Computed values

Task: estimate the r²SCAN result for the neutral Al vacancy in Al1 Pt1 Sr2 (R3m) (28-atom simulation cell, with respect to the elemental phases).
Answer: defect formation energy 1.10 eV